Computed values

Q: What does HSE06+D3 give for orthorhombic K2WS4 (Pnma)?
A: The calculated lowest direct bandgap is 2.54 eV, the calculated energy gap including spin-orbit interaction is 2.54 eV, the crystal density is 3.49 g/cm3 and the signed distance to the hull of all other phases (positive above) is 7 meV atom⁻¹.

Q: What does r2SCAN meta-GGA give for tetragonal La8PdGe5 (I-4)?
A: The magnetic moment per atom is 0.00 Bohr magnetons per atom.

Q: What does r2SCAN meta-GGA give for Ba2ScIrO3 (Cmcm)?
A: The incompressibility is 87 GPa.

Q: What does r2SCAN+rVV10 give for monoclinic Ba2SrBeO4 (C2/c)?
A: The crystal density is 5.52 g/cm3, the signed distance to the hull of all other phases (positive above) is 27 meV atom⁻¹ and the atomisation energy per atom is 5.65 eV per atom.

Q: What does r2SCAN meta-GGA give for an orthorhombic Ru4Si3(102) slab (Pnma)?
A: The E_vac − E_F is 4.70 eV.

Task: estimate the r2SCAN meta-GGA result for Co3Ni2Pt (C2/m).
Answer: incompressibility 222 GPa

Q: What does r2SCAN+rVV10 give for a tetragonal BaSnSb2(111) slab (I4/mcm)?
A: The specific surface energy is 0.61 J/m2.

Q: What does r2SCAN meta-GGA give for tetragonal ordered CuSe0.5S0.5 (I-42d)?
A: The calculated band gap E_g is 0.00 eV.